Relaxed structures from a DFT study of the reaction O-H* + In(acac)3 → O-In(acac)2* + Hacac (first ligand exchange) on hydroxylated rutile SnO2(110), with 4.7 terminal OH and 4.7 bridging OH per nm²

They can include metastable forms and reference structures, such as a clean host or a free molecule. Learned potentials proposed many of the starting structures, and made any amorphous part.

A slab (C10H37InO112Sn48), relaxed in r2SCAN+rVV10 with the first 90 atoms held:
208
Lattice="11.7086 0 0 4.0184 10.9974 0 0 0 35" pbc="T T F"
H 0.828 0.143 6.003
H 3.453 1.976 6.006
H 6.062 3.806 6
H 8.692 5.643 6.003
H 11.317 7.475 6.007
H 13.927 9.304 6.001
O 2.922 1.295 6.444
O 5.537 3.125 6.444
O 8.164 4.962 6.444
O 10.786 6.794 6.445
O 13.402 8.622 6.445
O 4.319 10.459 6.444
H 6.565 1.755 6.693
H 9.187 3.588 6.692
H 11.807 5.422 6.694
H 2.718 7.256 6.695
H 5.341 9.089 6.694
H 7.963 10.921 6.693
O 7.095 1.01 7.107
O 9.716 2.843 7.107
O 12.337 4.676 7.109
O 3.249 6.51 7.108
O 5.871 8.343 7.108
O 8.492 10.176 7.108
O 9.669 0.12 8.24
O 12.29 1.953 8.241
O 3.202 3.786 8.242
O 5.824 5.618 8.24
O 8.445 7.452 8.241
O 11.066 9.284 8.242
Sn 2.659 1.777 8.392
Sn 5.279 3.61 8.392
Sn 7.901 5.443 8.391
Sn 10.522 7.275 8.392
Sn 13.143 9.109 8.392
Sn 4.056 10.942 8.392
Sn 8.5 1.793 8.464
Sn 11.122 3.626 8.466
Sn 2.034 5.459 8.466
Sn 4.655 7.292 8.465
Sn 7.277 9.125 8.466
Sn 9.898 10.958 8.466
O 4.719 1.633 8.638
O 7.339 3.466 8.635
O 9.961 5.299 8.638
O 12.582 7.132 8.638
O 3.494 8.965 8.635
O 6.116 10.798 8.637
O 7.262 0.776 9.745
O 9.883 2.609 9.745
O 12.504 4.442 9.746
O 3.417 6.274 9.746
O 6.038 8.107 9.745
O 8.659 9.94 9.746
O 11.658 0.071 10.449
O 2.571 1.904 10.45
O 5.192 3.738 10.449
O 7.813 5.57 10.449
O 10.434 7.403 10.45
O 13.056 9.236 10.45
Sn 1.314 0.911 11.747
O 5.114 1.058 11.712
Sn 3.936 2.744 11.747
O 7.735 2.891 11.712
Sn 6.556 4.577 11.747
O 10.356 4.724 11.713
Sn 9.178 6.41 11.747
O 12.977 6.557 11.713
Sn 11.799 8.243 11.747
O 3.89 8.39 11.713
Sn 14.42 10.076 11.748
O 6.511 10.223 11.714
Sn 7.173 0.904 11.802
Sn 9.794 2.737 11.802
Sn 12.415 4.57 11.802
Sn 3.328 6.403 11.802
Sn 5.949 8.236 11.802
Sn 8.57 10.069 11.802
O 9.226 0.759 11.857
O 11.847 2.592 11.857
O 2.76 4.425 11.858
O 5.381 6.258 11.858
O 8.002 8.091 11.858
O 10.623 9.924 11.857
O 2.657 1.782 13.054
O 5.278 3.615 13.054
O 7.899 5.448 13.054
O 10.52 7.28 13.054
O 13.141 9.114 13.054
O 4.054 10.947 13.054
O 7.123 0.97 13.845
O 9.748 2.808 13.844
O 12.373 4.639 13.849
O 5.901 8.293 13.85
O 8.526 10.133 13.848
O 3.286 6.466 13.853
O 12.263 1.998 15.045
Sn 11.7 0.015 15.099
O 9.646 0.162 15.053
Sn 2.604 1.843 15.105
Sn 8.47 1.844 15.145
Sn 5.23 3.682 15.093
O 3.173 3.824 15.066
Sn 7.856 5.513 15.097
O 5.8 5.664 15.06
Sn 10.474 7.348 15.1
O 8.42 7.494 15.055
Sn 7.24 9.172 15.146
Sn 13.097 9.181 15.104
O 11.04 9.327 15.061
Sn 5.842 0.01 15.157
O 4.664 1.695 15.185
O 7.289 3.529 15.181
Sn 11.093 3.681 15.152
O 9.914 5.364 15.177
Sn 13.713 5.511 15.158
O 12.532 7.195 15.191
Sn 4.622 7.343 15.168
O 3.446 9.026 15.181
O 6.066 10.857 15.171
O 7.211 0.855 16.437
O 9.832 2.695 16.441
O 12.444 4.54 16.46
O 3.352 6.363 16.467
O 5.971 8.221 16.466
O 8.582 10.017 16.454
O 5.148 3.799 17.142
O 7.79 5.628 17.149
O 11.648 0.109 17.15
O 2.509 1.914 17.166
O 10.404 7.452 17.162
O 13.045 9.274 17.159
O 5.072 1.11 18.228
O 7.688 2.952 18.266
O 10.309 4.785 18.281
Sn 3.905 2.769 18.396
Sn 6.535 4.613 18.415
Sn 9.148 6.454 18.438
O 12.959 6.619 18.381
Sn 11.782 8.286 18.435
O 3.836 8.429 18.361
Sn 14.405 10.142 18.444
O 6.467 10.259 18.43
Sn 1.257 0.939 18.494
Sn 7.133 0.965 18.49
Sn 9.75 2.807 18.496
Sn 12.374 4.634 18.521
Sn 3.306 6.444 18.533
Sn 5.895 8.299 18.531
Sn 8.541 10.126 18.509
O 9.197 0.822 18.595
O 11.823 2.636 18.648
O 2.732 4.431 18.626
O 5.402 6.292 18.567
O 10.602 9.951 18.589
O 7.974 8.122 18.683
O 13.075 9.229 19.742
O 2.708 1.757 19.798
O 5.305 3.563 19.778
O 7.928 5.399 19.797
O 10.553 7.239 19.805
O 4.038 10.926 19.791
H 3.244 1.025 20.208
H 5.847 2.813 20.169
H 8.452 4.652 20.205
H 11.069 6.48 20.204
O 6.845 1.421 20.443
O 8.486 10.675 20.449
O 9.484 3.247 20.465
O 12.057 5.028 20.484
O 3.388 6.585 20.53
O 5.584 8.432 20.589
H 13.45 8.998 20.643
H 6.232 0.756 20.803
H 11.463 4.346 20.83
H 5.052 7.634 20.797
H 8.951 2.545 20.867
H 3.166 5.728 20.913
H 7.951 10.121 21.031
In 4.531 10.028 21.672
H 12.668 6.808 21.865
O 14.34 8.998 21.933
H 4.173 2.128 22.044
O 2.287 0.108 22.128
H 11.912 8.34 22.327
O 11.182 0.64 22.649
C 12.616 7.57 22.652
C 2.397 1.211 22.769
H 10.247 3.205 22.791
C 13.98 8.152 22.831
C 3.804 1.692 22.977
C 11.681 1.694 23.149
H 4.451 0.849 23.216
C 1.342 1.987 23.25
O 5.052 8.962 23.473
H 12.249 7.095 23.559
C 10.688 2.699 23.656
H 1.607 2.914 23.738
H 3.866 2.45 23.755
C 3.058 7.742 23.904
H 9.88 2.183 24.175
C 4.379 8.138 24.16
H 11.143 3.444 24.306
H 2.613 7.032 24.587
H 5.969 6.997 24.978
C 5.102 7.553 25.34
H 4.473 6.896 25.937
H 5.483 8.365 25.962

A slab (C10H37InO112Sn48), relaxed in r2SCAN+rVV10 with the first 90 atoms held:
208
Lattice="11.7086 0 0 4.0184 10.9974 0 0 0 35" pbc="T T F"
H 0.828 0.143 6.003
H 3.453 1.976 6.006
H 6.062 3.806 6
H 8.692 5.643 6.003
H 11.317 7.475 6.007
H 13.927 9.304 6.001
O 2.922 1.295 6.444
O 5.537 3.125 6.444
O 8.164 4.962 6.444
O 10.786 6.794 6.445
O 13.402 8.622 6.445
O 4.319 10.459 6.444
H 6.565 1.755 6.693
H 9.187 3.588 6.692
H 11.807 5.422 6.694
H 2.718 7.256 6.695
H 5.341 9.089 6.694
H 7.963 10.921 6.693
O 7.095 1.01 7.107
O 9.716 2.843 7.107
O 12.337 4.676 7.109
O 3.249 6.51 7.108
O 5.871 8.343 7.108
O 8.492 10.176 7.108
O 9.669 0.12 8.24
O 12.29 1.953 8.241
O 3.202 3.786 8.242
O 5.824 5.618 8.24
O 8.445 7.452 8.241
O 11.066 9.284 8.242
Sn 2.659 1.777 8.392
Sn 5.279 3.61 8.392
Sn 7.901 5.443 8.391
Sn 10.522 7.275 8.392
Sn 13.143 9.109 8.392
Sn 4.056 10.942 8.392
Sn 8.5 1.793 8.464
Sn 11.122 3.626 8.466
Sn 2.034 5.459 8.466
Sn 4.655 7.292 8.465
Sn 7.277 9.125 8.466
Sn 9.898 10.958 8.466
O 4.719 1.633 8.638
O 7.339 3.466 8.635
O 9.961 5.299 8.638
O 12.582 7.132 8.638
O 3.494 8.965 8.635
O 6.116 10.798 8.637
O 7.262 0.776 9.745
O 9.883 2.609 9.745
O 12.504 4.442 9.746
O 3.417 6.274 9.746
O 6.038 8.107 9.745
O 8.659 9.94 9.746
O 11.658 0.071 10.449
O 2.571 1.904 10.45
O 5.192 3.738 10.449
O 7.813 5.57 10.449
O 10.434 7.403 10.45
O 13.056 9.236 10.45
Sn 1.314 0.911 11.747
O 5.114 1.058 11.712
Sn 3.936 2.744 11.747
O 7.735 2.891 11.712
Sn 6.556 4.577 11.747
O 10.356 4.724 11.713
Sn 9.178 6.41 11.747
O 12.977 6.557 11.713
Sn 11.799 8.243 11.747
O 3.89 8.39 11.713
Sn 14.42 10.076 11.748
O 6.511 10.223 11.714
Sn 7.173 0.904 11.802
Sn 9.794 2.737 11.802
Sn 12.415 4.57 11.802
Sn 3.328 6.403 11.802
Sn 5.949 8.236 11.802
Sn 8.57 10.069 11.802
O 9.226 0.759 11.857
O 11.847 2.592 11.857
O 2.76 4.425 11.858
O 5.381 6.258 11.858
O 8.002 8.091 11.858
O 10.623 9.924 11.857
O 2.657 1.782 13.054
O 5.278 3.615 13.054
O 7.899 5.448 13.054
O 10.52 7.28 13.054
O 13.141 9.114 13.054
O 4.054 10.947 13.054
O 7.124 0.981 13.848
O 9.741 2.812 13.85
O 12.362 4.646 13.846
O 3.28 6.468 13.847
O 5.9 8.298 13.844
O 8.529 10.138 13.843
O 9.637 0.167 15.034
O 12.263 2.001 15.038
O 5.794 5.662 15.049
O 8.417 7.495 15.044
Sn 5.851 0.017 15.146
Sn 11.695 0.019 15.097
Sn 2.602 1.849 15.113
Sn 5.227 3.682 15.103
O 3.175 3.825 15.058
Sn 7.849 5.514 15.097
Sn 10.473 7.354 15.095
Sn 7.241 9.175 15.133
Sn 13.101 9.188 15.11
O 11.047 9.334 15.055
O 4.662 1.695 15.199
Sn 8.466 1.846 15.163
O 7.284 3.53 15.19
Sn 11.085 3.678 15.157
O 9.909 5.369 15.192
Sn 13.71 5.511 15.15
O 12.533 7.202 15.2
Sn 4.619 7.343 15.152
O 3.445 9.024 15.167
O 6.071 10.859 15.177
O 12.458 4.52 16.442
O 5.984 8.196 16.449
O 8.613 10.002 16.432
O 7.189 0.869 16.464
O 9.819 2.696 16.459
O 3.372 6.346 16.452
O 11.618 0.122 17.123
O 7.751 5.636 17.148
O 2.509 1.942 17.182
O 5.147 3.791 17.166
O 10.379 7.498 17.151
O 13.045 9.325 17.174
O 10.326 4.809 18.236
O 5.038 1.088 18.315
O 7.687 2.96 18.315
O 12.943 6.624 18.265
O 3.853 8.44 18.285
O 6.51 10.287 18.338
Sn 3.891 2.776 18.44
Sn 6.519 4.625 18.446
Sn 9.148 6.448 18.412
Sn 11.79 8.296 18.411
Sn 1.233 0.935 18.474
Sn 7.121 0.983 18.53
Sn 9.744 2.812 18.526
Sn 12.37 4.638 18.494
Sn 3.282 6.468 18.509
Sn 5.889 8.314 18.499
Sn 8.535 10.108 18.462
Sn 14.42 10.156 18.499
O 11.807 2.656 18.629
O 2.736 4.464 18.642
O 9.174 0.816 18.658
O 5.363 6.306 18.7
O 7.953 8.1 18.663
O 10.609 9.96 18.66
O 2.608 1.825 19.787
O 5.293 3.567 19.8
O 7.955 5.386 19.773
O 10.543 7.264 19.781
O 13.156 9.062 19.814
O 4.084 10.91 19.759
H 5.836 2.81 20.198
H 8.506 4.631 20.17
H 11.052 6.51 20.197
H 13.675 8.313 20.222
H 5.027 9.606 20.4
O 6.775 1.457 20.471
O 9.501 3.344 20.467
O 12.029 5.061 20.458
O 2.897 6.825 20.473
O 5.594 8.789 20.502
O 8.507 10.175 20.531
H 2.791 1.289 20.595
H 10.337 3.734 20.771
H 12.856 5.388 20.845
H 9.329 9.754 20.835
H 6.175 0.813 20.867
H 3.72 7.019 20.943
H 11.821 1.666 21.454
In 7.153 9.137 21.927
O 2.37 0.221 21.988
H 1.462 2.662 21.98
H 6.182 4.653 22.085
O 6.853 7.02 22.129
C 0.742 1.914 22.315
H 11.671 8.133 22.284
H 7.804 3.97 22.396
C 7.663 6.124 22.515
O 9.164 8.692 22.556
C 7.091 4.746 22.677
C 1.433 0.662 22.752
C 9.024 6.327 22.811
C 9.693 7.546 22.795
H 11.822 2.328 23.101
H 9.604 5.449 23.061
C 11.164 7.59 23.085
H 11.597 6.596 23.184
H 6.832 4.599 23.731
C 1.03 0.048 23.94
H 11.332 8.154 24.006
O 6.511 9.173 23.956
H 0.243 0.534 24.499
C 5.607 9.889 24.495
H 4.74 8.411 25.747
C 5.148 9.418 25.843
H 4.404 10.074 26.287
H 6.015 9.346 26.503
